formula & space group & case & functional & remark & result \\
\hline
LN-type ZnSnO3 & - & aluminum replacing tin (Al_Sn) & r2SCAN with HSE06 band edges & - & (0/-) CTL above the VBM 0.97 eV; (0/-) CTL below the CBM 2.17 eV \\
Al5P3Se3 & Pmm2, no. 25 & neutral phosphorus vacancy (V_P), 1c site (0.5, 0, 0.75), under P-rich conditions & r2SCAN & - & unrelaxed defect formation energy 5.09 eV; change in total magnetic moment 1 Bohr magnetons \\
C22H18CuN2O18Yb2 & P-1, no. 2 & - & HSE06 & - & calculated monolayer bandgap Eg 4.01 eV \\
anti-Th3P4-type La4Bi3 & - & neutral lanthanum vacancy (V_La), μ_La at the La-rich limit & r2SCAN+rVV10 & - & formation energy 1.7 eV \\
YSc2N3 & P-3m1, no. 164 & zirconium replacing scandium (Zr_Sc) & r2SCAN with HSE06 band edges & Its formation energy is below zero at every Fermi level, so either the crystal takes up this defect in bulk, or a competing phase that would limit it isn't listed & (+/0) CTL above the VBM 0.91 eV; (+/0) CTL below the CBM 0.00 eV \\
monoclinic HfO2 & - & zirconium–silicon complex (Zr_Hf–Si_Hf) & HSE06 & - & (+/0) CTL above the VBM 0.70 eV; (+/0) CTL below the CBM 4.98 eV; (0/-) CTL above the VBM 4.72 eV; (0/-) CTL below the CBM 0.97 eV \\
Ca4P2O(001) & I4/mmm, no. 139 & Ca-terminated, with P beneath, from the bulk band edges & r2SCAN & - & electron affinity χ 2.0 eV \\
BaCr2(P2O7)2(001) & P-1, no. 2 & O-terminated, with PO beneath & r2SCAN+U & - & occupied surface-state energy referenced to the valence band top 0.41 eV; surface LUMO depth below the bulk conduction band minimum 1.06 eV; isotropic surface stress f (tensile positive) 0.9 N/m \\
LiFe6Ge4(01-12) & R-3m, no. 166 & terminated by half a plane of Li, with Fe beneath & r2SCAN & - & Li surface-atom displacement along the outward normal, referenced to the slab center -0.09 Å \\
walstromite (BaCa2Si3O9) & - & phosphorus replacing silicon (P_Si), Wyckoff position 2i (0.23, 0.74, 0.48), at the chemical potential limit that most favours the defect & r2SCAN with HSE06 band edges & - & midgap formation energy 0.27 eV \\
LiInMo3O8 & P3m1, no. 156 & niobium replacing molybdenum (Nb_Mo) & r2SCAN with HSE06 band edges & - & zero-phonon energy for hole capture at a centre of charge -1 1.58 eV; relaxation energy E_rel (hole capture, initial charge -1) 0.52 eV; mean energy of the phonons coupled to hole capture by a centre of charge -1 64 meV; Huang–Rhys factor S (lower bound, hole capture, q = -1) 8.0; classical barrier for nonradiative hole capture in charge state -1 0.55 eV; PL band maximum ħω_max for radiative capture of a VBM hole in charge state -1 1.06 eV \\
cubic Y2O3 & Ia-3 & interstitial Al, in the growth that favours it most & r2SCAN with HSE06 band edges & further charges may be stable & formation energy in the +3 charge state with the Fermi level at the valence band maximum -8.89 eV \\